Within HSE06, Fe substituting for Ta (12-fold site) in Ta3B2 [P4/mbm] (1 in 18) is found to have a density of electronic states g(E) within roughly 0.4 eV on either side of the Fermi level of 0.224 states/eV per atom, a spin polarisation in the vicinity of the Fermi level of 1.45 %, a M_tot per cell of 2.458 Bohr magnetons and a maximum atom-resolved spin moment of 2.959 Bohr magnetons.
Hf2Ir9Zr [P4/mmm, No. 123] was studied in SOGGA, where its density of electronic states g(E) within roughly 0.4 eV on either side of the Fermi level equals 0.716 states/eV per atom.
Within r²SCAN, HfMn4Nb5Ru2 [I4mm, No. 107] (two dopants in close proximity) is found to have a density of electronic states g(E) within roughly 0.4 eV on either side of the Fermi level of 0.434 states/eV per atom and a pair interaction energy E_int (negative values indicate attraction) of -0.244 eV.
Within HSE06, substitutional Re on the Si site (site 2 of 2) in Pd2Si [P-62m, No. 189] (x_Re = 16.7%) is found to have a density of electronic states g(E) within roughly 0.4 eV on either side of the Fermi level of 0.268 states/eV per atom.